* monoclinic ZrO2, O_i–O_i, q = +2: r2SCAN (remark: such values missed their lab check) initial-state O 1s core-level binding energy shift relative to the pristine crystal for an atom 4.2 Å from the defect center 0.35 eV
* reaction HOCl⁺(g) → OH(g) + Cl⁺(g): ωB97M-V//ωB97X-D3(BJ) (remark: not checked against measurements) D(0 K) 4.41 eV
* cyclo[C(CH2CH3)(SiH)CHCHCHCH] adsorbed on Si-terminated NiSi2(111): rev-vdW-DF2 smallest bond length between Si of the adsorbate and Ni of the surface 2.35 angstrom, d_min(Si_ads-Si_surf) 2.39 angstrom, smallest bond length between C of the adsorbate and Si of the surface 1.97 angstrom, length of the longest C-C bond within the adsorbed species 1.59 angstrom, internal C-Si bond length of the adsorbate 1.94 angstrom, internal Si-H bond length of the adsorbate 1.50 angstrom
* L12 MgAg3 (Pm-3m): RPBE + Boltzmann transport (remark: the same calculation in r2SCAN missed its lab check) electron mean free path λ at 295 K, from the ρλ product and the phonon-limited resistivity 27.3 nm, current-weighted electron mean free path at 295 K 27.9 nm
* wurtzite ZnO (P63mc), Mg on Zn's site next to a vacancy of Zn, charge -1, spin 1/2, about Cs symmetry, nucleus: Mg with 4 O at 1.88 to 1.98 Å, part of the defect, 3.36 Å from the atom with the most spin: DD-PBE0 on HSE06 geometries ²⁵Mg NQCC -6.90 MHz, atomic spin population (Voronoi partitioning) -0.001 electrons
* diamond-cubic Ge (Fd-3m), interstitial Cu, in its lowest form at each charge: DD-r²SCAN triply degenerate eigenvalue of the elastic dipole tensor (q = +1, EF = Ev, > 0 for dilatation of the crystal) 4.3 eV
* TaCpN(CO) adsorbed on N-terminated ε-TaN(10-11): rev-vdW-DF2 net adsorbate charge (Bader partitioning of the electron density) -1.18 e, ΔΦ (after minus before adsorption) at one adsorbate per 1.12 nm² -0.29 eV, ω_max of the adsorbate (harmonic) 3164 cm⁻¹
* InF3 + Al(CH3)3 → In(CH3)F2 + Al(CH3)2F (gas-phase ligand exchange): r²SCAN-D4//ωB97X-D3(BJ) (remark: not checked against measurements) heat of reaction ΔH at 298 K -166.8 kJ mol⁻¹